Computed values

According to HSE06 (partly with r2SCAN force constants) + T-matrix and Boltzmann transport, interstitial Zn in 4H-SiC in P63mc (4H polytype, neutral, 1e20 defects/cm³, 300 K, relaxation-time approximation) (remark: the same calculation in r2SCAN missed its lab check; from a small supercell, whose images affect the defect strongly) has a phonon frequency (below which 50% of the heat is carried) of 2.4 THz and a phonon mean free path (below which 50% of the heat is carried) of 840 nm.
According to ωB97M-V/C-PCM//B3LYP-D4, the aqueous cleavage of the Ge-N bond of GeF3-NHGe(OH)3 (a cluster model of the oxidised surface of a nitride of Ge) by F⁻ (3 further explicit waters, etchant at 1 mol/L, associative path) (remark: this method missed its lab check) has a Gibbs energy of the fourth transition state relative to the separated reactants (Ge-N breaks, 25 °C) of -63.5 kJ/mol and a Gibbs energy of the product complex relative to the separated reactants (25 °C) of -83.2 kJ/mol.
According to DFT (r2SCAN), Mo substituting for Al at the Σ3 (111)[11̄0] symmetric tilt grain boundary in CsCl-type RuAl (3.24 solute atoms per nm²) (remark: the solute's site lies off the boundary plane) has a shortest Mo-Ru distance of 2.55 Å, a shortest Mo-Al distance of 3.02 Å, a Bader charge of the Mo solute of 0.84 e and an expansion normal to the boundary, relative to the clean one of 0.09 Å.
According to optB88-vdW//rev-vdW-DF2, the reaction PF3* → PF2* + F* on Al-terminated Ni2Al3(10-11) (remark: the same calculation in rev-vdW-DF2 missed its lab check; no saddle, as the path falls straight to the products; further bonds break past the saddle; the top lies below the separated reactants or products) has an energy of the proposed path's top relative to the gas-phase reactant of -1.91 eV.
At the LAK on r2SCAN geometries level, an O atom (bonded to 4 In at 2.14 to 2.19 Å) in amorphous multicomponent oxide with In, Ga and Zn cations in a mole ratio of 10:1:1 (defect-free, quenched sample 5) (remark: such values missed their lab check; a learned potential made the glass) shows a quadrupole coupling C_Q of ¹⁷O of 2.50 MHz.
According to DFT (r2SCAN), Zn_Ga-Gaᵢ in monoclinic gallium oxide (charge +2, on the Ga site with 4 O at 1.84 to 1.87 Å, atom: Zn with 4 O at 1.85 to 2.00 Å and 1 Ga at 2.45 Å, part of the defect) has a Bader charge of Zn (ground state) of 1.25 e.
According to r2SCAN+rVV10, the band of the antisymmetric Si-O stretch of O bonded to two Si (one mode per cell) at the reacting site before the step O-SiMe3* + ZnEt2 → O-ZnEt* + SiMe3Et (earlier: SiMe3(NMe2) binds at O-H and loses NMe2 as HNMe2) on (101)-oriented alpha-cristobalite SiO₂ with 4.9 Q3 Si-OH surface sites per nm² (1.6 nm² cell) has a mean length of the stretching bonds of 1.626 Å and a Cartesian force constant between the bond's two atoms (along the bond) of 25.6 eV/Å².
According to hybrid DFT (HSE06), a Pd_Al center in alpha-alumina in R3̄c, rhombohedral (charge -2, spin 1/2, about C1 symmetry, nucleus: O with 3 Al at 1.78 to 1.89 Å and 1 Pd at 2.07 Å, 2.07 Å from the atom with the most spin) has a net p spin on the atom (in its PAW sphere) of 0.050 electrons.
According to r2SCAN with semicore states, the 24 Zn atoms in amorphous In-Zn oxide (In:Zn = 2:1) (defect-free, quenched sample 7) (remark: such values missed their lab check; a learned potential made the glass) has a mean size of the quadrupole coupling C_Q of ⁶⁷Zn (over all) of 20.5 MHz, a mean size of the quadrupole coupling C_Q of ⁶⁷Zn (over the 15 bonded to 4 O) of 22.6 MHz and a mean size of the quadrupole coupling C_Q of ⁶⁷Zn (over the 9 bonded to 5 O) of 16.9 MHz.
According to non-spin-polarized r2SCAN+rVV10//rev-vdW-DF2 in VASP, the elementary step CHOH* → CH* + OH* on the (010) surface of ScSi (remark: the same calculation in rev-vdW-DF2 missed its lab check; these minima needn't be the lowest) has a forward barrier from the local minimum just before the transition state of 0.125 eV and a reverse barrier from the local minimum just after the transition state of 2.134 eV.
According to r2SCAN ΔSCF on r2SCAN+rVV10 geometries, an O atom (bonded to 2 Si and Ti of the surface) of reacted Mo(CO)6 (split into C6MoO5 (on Si and Ti) and O (on Si and Ti)) on pristine (001) facet of C54-type TiSi₂ (coverage 0.64 per nm²) (remark: not checked against measurements; the thin slab distorts; the surface is metastable, as it has a lower form; other products may be lower) has a core-level O 1s binding-energy shift (relative to O bonded to C in gaseous hexacarbonylmolybdenum, after adding the adsorbate-free surface's work function) of -4.55 eV, an initial-state part of the O 1s shift (relative to O bonded to C in gaseous hexacarbonylmolybdenum, after adding the adsorbate-free surface's work function) of -1.87 eV and a final-state (screening) part of the O 1s shift (relative to O bonded to C in gaseous hexacarbonylmolybdenum, after adding the adsorbate-free surface's work function) of -2.68 eV.
At the HSE06 on r2SCAN geometries level, a Ga atom (bonded to 4 O; 3.20 Å from the defect) at interstitial H (charge -1; as a hydroxyl; nearest metals Ga at 2.6 Å, Ga at 2.6 Å, Ga at 2.7 Å, Ga at 2.8 Å and Ga at 3.0 Å) in amorphous indium gallium oxide with an atomic In:Ga ratio of 1:5 (remark: such values missed their lab check; a learned potential made the glass; metals trap two of the electrons, and in HSE06 such forms are almost never as stable as charge +1; includes a lasting rearrangement of the glass) shows a quadrupole coupling C_Q of ⁷¹Ga of -17.0 MHz.